PBEsol on r2SCAN geometries run on an extra K atom in borosilicate glass with four B to 15 Si, Fermi level at mid-gap (remark: not checked against measurements; the glass is a bond-switching model) finished: most stable charge state = 1 e
DFT (r2SCAN) run on amorphous SiOₓ (x = 1.5) containing one interstitial Al atom, EF at midgap (remark: not checked against measurements; the glass is a bond-switching model; no lower charge was tried) finished: most stable charge state = 0.00 e
HSE06 on r2SCAN geometries run on interstitial In impurity in hydrogenated silicon carbonitride dielectric (amorphous SiCN:H, [H] = 39 at.%), EF at midgap (remark: not checked against measurements; the glass is a bond-switching model) finished: most stable charge state = 1 e
DD-PBE0 on r2SCAN geometries run on extra Sn atom in amorphous fluorosilicate glass (SiOF) with 7% F, EF at midgap (remark: not checked against measurements; the glass is a bond-switching model) finished: most stable charge state = 1 e
PBEsol on r2SCAN geometries run on additional molybdenum atom in the amorphous GeSe2 matrix, EF at midgap (remark: not checked against measurements; a learned potential made the glass; no lower charge was tried; the guest binds to a flaw of the glass in some cells) finished: most stable charge state = 0.00 e
DD-PBE0 on r2SCAN geometries run on an extra Na atom in amorphous TiSi2O6, Fermi level at mid-gap (remark: not checked against measurements; a learned potential made the glass) finished: most stable charge state = 1 e
r2SCAN+rVV10 on r2SCAN geometries run on additional copper atom in the amorphous TeO2 matrix, EF at midgap (remark: not checked against measurements; a learned potential made the glass) finished: most stable charge state = 1 e
HSE06 on r2SCAN geometries run on additional gallium atom in the amorphous Si4O5N2 matrix, EF at midgap (remark: not checked against measurements; a learned potential made the glass; the cell was lower at charge 0, which isn't counted) finished: most stable charge state = 1 e
DD-PBE0 on r2SCAN geometries run on additional cobalt atom in the amorphous HfSiO4 matrix, EF at midgap (remark: not checked against measurements; a learned potential made the glass) finished: most stable charge state = 2 e
PBEsol on r2SCAN geometries run on additional gallium atom in the amorphous Si3N4 matrix, EF at midgap (remark: not checked against measurements; a learned potential made the glass; the guest binds to a flaw of the glass in some cells) finished: most stable charge state = 1 e
HSE06 on r2SCAN geometries run on Ge (germanium) (space group Fd-3m), P dopant at an Ge lattice site, 1/2⟨110⟩{001} Lomer edge dislocation,, Burgers vector 1/2⟨110⟩, line along ⟨110⟩, glide plane (001), core structure: 5/7 ring, one defect per 16.1 Å of line (remark: not checked against measurements; an electronic state is unsure; the crystal between the cell's cores is strongly sheared) finished: most stable charge state (at the core, Fermi level 12% of the way up the gap) = 1 e, most stable charge state (in the bulk, Fermi level 12% of the way up the gap) = 1 e
DD-PBE0 on r2SCAN geometries run on interstitial Li impurity in hydrogenated silicon nitride dielectric (amorphous SiN:H, [H] = 20 at.%), EF at midgap (remark: not checked against measurements; the glass is a bond-switching model) finished: most stable charge state = 1 e
DD-PBE0 on r2SCAN geometries run on excess In atom dissolved in OSG (SiCOH) with 1 methyl : 3 Si, EF at midgap (remark: not checked against measurements; the glass is a bond-switching model) finished: most stable charge state = 1 e
HSE06 on r2SCAN geometries run on additional lithium atom in the amorphous WO3 matrix, EF at midgap (remark: not checked against measurements; a learned potential made the glass) finished: most stable charge state = 1 e
DFT (r2SCAN) run on one K interstitial in phosphorus-doped silica glass with one P per eight Si, EF at midgap (remark: not checked against measurements; the glass is a bond-switching model) finished: most stable charge state = 1 e
PBEsol on r2SCAN geometries run on extra K atom in H-free amorphous silicon oxycarbide with 9% C, EF at midgap (remark: not checked against measurements; the glass is a bond-switching model) finished: most stable charge state = 1 e
DFT (r2SCAN) run on an extra K atom in amorphous LaAlO3, Fermi level at mid-gap (remark: not checked against measurements; a learned potential made the glass) finished: most stable charge state = 1 e
PBEsol on r2SCAN geometries run on additional ruthenium atom in the amorphous GeSe2 matrix, EF at midgap (remark: not checked against measurements; a learned potential made the glass; the guest binds to a flaw of the glass in some cells; this method may prefer other sites) finished: most stable charge state = 0.00 e
r2SCAN+rVV10 on r2SCAN geometries run on an extra Sb atom in amorphous InGaZnO4, Fermi level at mid-gap (remark: not checked against measurements; a learned potential made the glass; the cell was lower at charge +3 and +4, which isn't counted) finished: most stable charge state = 5 e
DD-PBE0 on r2SCAN geometries run on interstitial Ga impurity in hydrogenated silicon carbonitride dielectric (amorphous SiCN:H, [H] = 39 at.%), EF at midgap (remark: not checked against measurements; the glass is a bond-switching model) finished: most stable charge state = 1 e
HSE06 on r2SCAN geometries run on interstitial Li impurity in hydrogenated silicon carbonitride dielectric (amorphous SiCN:H, [H] = 21 at.%), EF at midgap (remark: not checked against measurements; the glass is a bond-switching model; no lower charge was tried; the guest binds to a flaw of the glass in some cells) finished: most stable charge state = 1 e
PBEsol on r2SCAN geometries run on an extra Ni atom in organosilicate glass (SiCOH) with two methyl groups to three Si, Fermi level at mid-gap (remark: not checked against measurements; the glass is a bond-switching model; a higher charge may be more stable) finished: most stable charge state = 0.00 e
DD-PBE0 on r2SCAN geometries run on additional potassium atom in the amorphous Al3O3N matrix, EF at midgap (remark: not checked against measurements; a learned potential made the glass) finished: most stable charge state = 1 e
PBEsol on r2SCAN geometries run on additional potassium atom in the amorphous MgSiO3 matrix, EF at midgap (remark: not checked against measurements; a learned potential made the glass) finished: most stable charge state = 1 e